DFT results

Fe2WO6 (Pbcn), element: Fe by PBEsol+U+V -> average linear-response Hubbard U 6.46 eV, linear-response inter-site V averaged over the ligands 1.24 eV, PBEsol+U+V d-orbital weight at the VBM 10 %
monoclinic KGdCuO3 (C2/m), element: Cu by PBEsol+U+V -> average linear-response Hubbard U 9.67 eV, linear-response inter-site V averaged over the ligands 0.97 eV, PBEsol+U+V d-orbital weight at the VBM 6 %
orthorhombic BaNd2CoO5 (Immm), element: Co by PBEsol+U+V -> average linear-response Hubbard U 7.55 eV, linear-response inter-site V averaged over the ligands 0.70 eV, PBEsol+U+V d-orbital weight at the VBM 17 %
Ni8Co3Ge(PO4)8 (P1), element: Ni by PBEsol+U+V -> average linear-response Hubbard U 7.84 eV, linear-response inter-site V averaged over the ligands 0.83 eV, PBEsol+U+V d-orbital weight at the VBM 2 %
rhombohedral Mn3WO6 (R-3), element: W by PBEsol+U+V -> average linear-response Hubbard U 3.81 eV, linear-response inter-site V averaged over the ligands 0.93 eV, PBEsol+U+V d-orbital weight at the VBM 25 %